Calculated properties

RPBE ΔSCF on r2SCAN+rVV10 geometries predicts that a C atom (bonded to 3 H and Si; one of 3 alike) of intact adsorbed SiMe3(OMe) on adsorbate-free Cu (111) facet (areal coverage of 1.14 per square nanometer) (remark: its lab check passed, but had no case like this; the hole is probably overscreened in this small cell) has a core-level C 1s binding energy (from the Fermi level, calibrated to one measured line) of 284.10 eV. r2SCAN+rVV10 predicts that layer-ordered wurtzite AlN with Y on 16.7% of cation sites, all in every second (0001) cation layer (supercell of Al40Y8N48, σ_ij = 0 for all components) (remark: this method missed its lab check) has an electromechanical coupling kt² of 8.3 %. r2SCAN + SOC + a Boltzmann size-effect model predicts that RuSb in Pnma (orientation-averaged, single crystal, diffuse surface scattering (p = 0)) (remark: not checked against measurements; its bulk resistivity comes from a calculation that missed its lab check) has a square-wire resistivity at 295 K (5 nm wide) of 99.6 μΩ cm, a square-wire resistivity at 295 K (10 nm wide) of 85.2 μΩ cm, a square-wire resistivity at 295 K (20 nm wide) of 78.4 μΩ cm and a square-wire resistivity at 295 K (50 nm wide) of 74.5 μΩ cm. LDA + Kubo-Greenwood on PBEsol geometries predicts that a-MoSi2 (prepared by melt quenching, static atoms) (remark: the same calculation in r2SCAN missed its lab check on glasses; the true value may be far higher, owing to localization; such Si-rich glasses come out far too low; a learned potential made the glass) has a residual resistivity of 384 μΩ cm. r2SCAN-D4//ωB97X-D3(BJ) gives the gas-phase dissociative ionization e⁻ + BOCl → BCl⁺ + O + 2 e⁻ (remark: not checked against measurements) a thermochemical threshold energy at 0 K of 17.94 eV. B2GP-PLYP-D3(BJ)//ωB97X-D3(BJ) predicts that B(NH3)⁺ formation from gas-phase BCl(NH3) (e⁻ + BCl(NH3) → B(NH3)⁺ + Cl + 2e⁻) (remark: not checked against measurements) has a thermochemical threshold energy at 0 K of 10.75 eV. rev-vdW-DF2 gives the reaction C2H4* → 2 CH2* on Ru/Si-terminated CsCl-type RuSi(110) (remark: not checked against measurements) a reaction energy (each species adsorbed separately) of 1.16 eV. transition-state theory on PBEsol with r2SCAN+rVV10's prefactor predicts that W/1T-HfS2 monolayer (single adatom) (remark: the same calculation in r2SCAN+rVV10 missed its lab check on barriers) has a rate per path of hopping in the easiest direction (25 °C) of 3.1e-05 s⁻¹, a rate per path of hopping in the easiest direction (100 °C) of 0.086 s⁻¹, a rate per path of hopping in the easiest direction (250 °C) of 710 s⁻¹ and a rate per path of hopping in the easiest direction (400 °C) of 110000 s⁻¹. DFT-HSE06 gives amorphous indium gallium oxide (In:Ga = 1:5 in atomic ratio) with interstitial fluorine (mean over sites, E_F = E_CBM, vs. ½F2) (remark: a learned potential made the glass; not checked against measurements) a formation energy (charge -1) of -3.31 eV. DFT-HSE06 predicts that N on Ge's site next to Si on Ge's site in diamond-cubic Ge in Fd-3m (at the measured lattice, charge 0, Cs symmetry, local vibrational mode: the highest of 5, shared by the defect's Si and N) has a harmonic wavenumber (64-site cell, one k-point) of 679 cm-1. ωB97M-V//ωB97X-D3(BJ) predicts that the gas-phase dissociation MgCp(NCO)⁺ → Mg(NCO) + Cp⁺ (remark: not checked against measurements) has a dissociation energy at 0 K of 3.10 eV. LAK with a full core hole on r2SCAN geometries predicts that an O atom (neighbours Zn at 1.94 Å (which has 4 O), Zn at 2.06 Å (4 O), Zn at 2.16 Å (5 O), Zn at 2.19 Å (5 O), In at 2.36 Å (6 O)) in amorphous In-Zn oxide (In:Zn = 1:1) (defect-free, quenched sample 3, 1 eV broadening, energy scale calibrated to ZnO's measured peak) (remark: not checked against measurements; a learned potential made the glass) has a peak cross-section of the O K-edge absorption (1st of 4 peaks) of 1.07 Mb, a peak cross-section of the O K-edge absorption (2nd of 4 peaks) of 0.70 Mb, a peak cross-section of the O K-edge absorption (3rd of 4 peaks) of 0.38 Mb and a peak cross-section of the O K-edge absorption (4th of 4 peaks) of 0.35 Mb. HSE06 on r2SCAN+rVV10 geometries gives the tetragonal P42/nmc phase of Hf0.5Zr0.5O2 with Gd (6.25% of cation sites) and Ga (6.25% of cation sites), charge-balanced by vacancies on 3.12% of the O sublattice (zero external stress, random alloy modelled by one Hf14Zr14Gd2Ga2O62 SQS) (remark: not checked against measurements; 4f levels left out) a highest filled level relative to the polar Pca21 phase's (aligned at the anions) of -0.10 eV and a lowest empty level relative to the polar Pca21 phase's (aligned at the anions) of 0.20 eV. ωB97M-V//r2SCAN+rVV10 predicts that H2 adsorbed on a full inhibitor layer of butylphosphonic acid (bound by BuPO3H2 + OH* → PC4H10O3* + H2O; 4.7 per nm²) on amorphous Ta2O5 with 4.7 OH per 100 Å² of surface (lateral cell area: 1.27 nm²) (remark: r2SCAN+rVV10 missed its lab check on layers' densities and losses; one patch of a glass that a learned potential made; the reference surface relaxed to a lower form; the slab has a lower form) has a molecular adsorption energy (negative if bound) of -0.19 eV. r2SCAN ΔSCF on r2SCAN+rVV10 geometries gives a C atom (bonded to 3 H and Al) of intact adsorbed AlMe2(OiPr) on adsorbate-free Rh (111) facet (areal coverage of 1.01 per square nanometer) (remark: its lab check passed, but had no case like this; partly dissociated, with a bond stretched by over 18%; at best metastable, as a reacted form is lower) a core-level C 1s binding energy (from the Fermi level, calibrated to one measured line) of 283.19 eV. optB88-vdW//rev-vdW-DF2 predicts that AlHI on Mo(110) (remark: the same calculation in rev-vdW-DF2 missed its lab check; an adsorbate has partly split; some starts fell apart, so it may be short-lived) has a formation energy (against Al(s) and HI(g)) of -3.20 eV. r2SCAN ΔSCF on HSE06 geometries gives a C atom (bonded to 3 Si at 1.80 Å; 0.0 Å from the defect's centre; 0.7 Å into the 4H-SiC from the interface at the C face (000-1) of 4H-SiC) at a C dangling bond (backed by three Si) (charge -1; 0.7 Å into the 4H-SiC from the interface at the C face (000-1) of 4H-SiC) in a stack of SiO2 on 4H-SiC(0001) and (000-1) (model 3) (remark: atoms' shifts narrowly missed their lab check; one small model of the interface) a core-level C 1s binding-energy shift (relative to the same atom without the defect) of -2.43 eV. optB88-vdW//rev-vdW-DF2 gives the loss of one H atom from adsorbed CH3CC to the Co/Si-terminated CoSi(100) surface, leaving CH2CC* and H* (remark: the same calculation in rev-vdW-DF2 missed its lab check) an activation barrier from the adsorbed reactant of 1.14 eV. DFT-r2SCAN gives a vacancy of O in cubic Y2O3 in Ia-3 (charge 0) (remark: such values missed their lab check) an initial-state O 1s binding-energy shift from the perfect crystal (mean over 4 atoms 2.9 Å from the defect's centre) of 0.06 eV, an initial-state O 1s binding-energy shift from the perfect crystal (one atom 3.1 Å from the defect's centre) of -0.02 eV, an initial-state O 1s binding-energy shift from the perfect crystal (mean over 4 atoms 3.5 Å from the defect's centre) of 0.00 eV, an initial-state O 1s binding-energy shift from the perfect crystal (mean over 2 atoms 3.7 Å from the defect's centre) of -0.01 eV, an initial-state O 1s binding-energy shift from the perfect crystal (one atom 3.9 Å from the defect's centre) of 0.02 eV and an initial-state O 1s binding-energy shift from the perfect crystal (mean over 2 atoms 4.6 Å from the defect's centre) of 0.08 eV. DFT (LDA) gives polar orthorhombic (Pca21) HfO2 with uncompensated vacancies on 3.12% of the O sites ((001) film at +2% biaxial strain, Hf32O62 cell) (remark: not checked against measurements) a mean static permittivity (at fixed strain) of 23.3, a static permittivity normal to the film (at fixed strain) of 22.4, a mean optical permittivity of 5.61, a static permittivity along the long axis a (at fixed strain) of 21.1, a static permittivity along b (at fixed strain) of 26.4 and a static permittivity along the polar axis c (at fixed strain) of 22.4. harmonic transition-state theory on RPBE//rev-vdW-DF2 gives CH3C(C)CH2(ads) → CH3C(C)CH(ads) + H(ads) on the Ru(10-15) surface a log10 of the forward rate constant in s⁻¹ (200 °C) of 11.2, a log10 of the forward rate constant in s⁻¹ (300 °C) of 11.6, a log10 of the forward rate constant in s⁻¹ (400 °C) of 11.9 and a log10 of the backward rate constant in s⁻¹ (300 °C, per site at unit coverages) of 7.0. r2SCAN + dilute-defect thermodynamics gives W5Si3 in I4/mcm (0.2 at.% excess Si) (remark: this method missed its lab check on diffusion in compounds) an effective activation energy at 300 °C of diffusion by the W vacancy, formation plus migration (in the basal plane) of 4.52 eV and an effective activation energy at 300 °C of diffusion by the Si interstitial, formation plus migration (in the basal plane) of 6.05 eV. DFT-r2SCAN gives the Nb–vacancy complex (Nb_Hf–Va_O) in monoclinic HfO2 in P21/c (O site with 4 Hf ligands, mean bond length 2.20 Å, net spin moment 1 μB when the charge is -2 and 2 μB when it is -3, metastable geometry at charge -3) (remark: one charge would lose its carrier to a band) a mass-weighted displacement ΔQ between the charge states (-2/-3) of 2.38 amu^½ Å and a largest displacement of an atom between the charge states (-2/-3) of 0.17 Å. RPBE//rev-vdW-DF2 gives CN adlayer on the Si-terminated Mo3Si (110) facet (simulation cell of 1.35 nm² in the surface plane) (remark: not checked against measurements; the surface itself rearranges; at best metastable in rev-vdW-DF2; may be far too high, as forms that rebuild the surface were set aside) a mean formation energy per adsorbate (13.3 per nm², against CH4(g), NH3(g) and H2(g)) of 3.55 eV.